According to PET-MAD-S 1.6 (machine-learned potential), Ga3SbNAs3 (#38) has a min. optical phonon freq. at Γ (imag. as negative) of 33.46 cm-1.
According to PBEsol+D3, K4H2ClBr (P2/m) (+1.5% biaxial strain in the (001) plane) has a mean atomic volume of 27.8 Å³ per atom.